Calculated properties

formula, symmetry, theory, calculated lowest direct band-gap energy E_dir [eV], observed
zinc-blende MgSe, F-43m, GW (G₀W₀@PBE), 4.138, band gap 4.0 eV (zincblende)